- L12 Pd3Sn, (111) facet, 7.0 Å slab: PBE electron work function 4.7 eV
- Fe1 Pt1 [R-3m], (10-10) facet, 4.7 Å slab: PBE electron work function 4.9 eV
- Zr4TiC5 [C2/m], (100) surface, 14.2 Å film: PW91 electron work function 2.9 eV
- B27 iron monoboride, (001) facet, 4.0 Å slab: PBEsol electron work function 4.9 eV [expt.: FeB (Pnma): work function 3.6 eV]
- Rh3 W1 [P63/mmc], (0001) facet, 8.7 Å slab: PBE electron work function 5.0 eV
- rock salt zirconium monocarbide, (001) facet, 14.0 Å slab: LDA electron work function 4.3 eV [expt.: ZrC (Fm-3m): work function 3.94 eV (thermionic emission)]
- tantalum(IV) sulfide, isolated sheet: r²SCAN electron work function 6.0 eV
- N2 Nb1 Zr1 [P-6m2], (11-20) facet, 9.1 Å slab: PW91 electron work function 3.8 eV
- S4 Sn1 V1 [P2/m], isolated sheet, number of layers: 1: PBE+D3(BJ) electron work function 5.9 eV
- B2 Co1 Ni1 [Amm2], (010) facet, 7.3 Å slab: PBE electron work function 5.0 eV
- C1 Ge1 Si2 [P3m1], (11-20) facet, 5.2 Å slab: LDA electron work function 5.0 eV
- C2 W1 Zr1 [P-6m2], (11-20) facet, 9.1 Å slab: r²SCAN electron work function 3.4 eV
- Au1 Na2 [I4/mcm], (100) facet, 11.1 Å slab: PBE electron work function 2.4 eV
- monoclinic tungsten diphosphide, (100) facet, 7.4 Å slab: AM05 electron work function 4.6 eV
- gold dioxide [I41/amd], (001) facet, 7.1 Å slab: PBEsol electron work function 6.5 eV
- C54 titanium disilicide, (001) facet, 8.5 Å slab: PBEsol electron work function 3.8 eV [expt.: TiSi2 (Fddd): work function 3.95 eV]